monoclinic hafnium(IV) oxide [P2₁/c, no. 14], In–Al defect pair (In_Hf–Al_Hf), charge -1, spin 1/2, about C1 symmetry, nucleus: Hf with 7 O at 2.04 to 2.25 Å, 6.69 Å from the atom with the most spin; r2SCAN on HSE06 geometries (remark: this charge is never the stable one); spin-up minus spin-down electron count in the atom's Voronoi cell 0.000 electrons